Simulation summary

Within HSE06, cubic Ni₂PdSn (Fm3̄m) is found to have a theoretical band gap E_g of 0.00 eV. Within HSE06, rhombohedral MgSc₂HfO₆ (R3) is found to have a theoretical band gap E_g of 6.38 eV. trigonal TlCaMoCl₆ (P3̄1c) was studied in r2SCAN+U+rVV10, where its theoretical band gap E_g equals 3.62 eV. tetragonal Mg₂Pd₉Sn (I4mm) was studied in HSE06, where its theoretical band gap E_g equals 0.00 eV.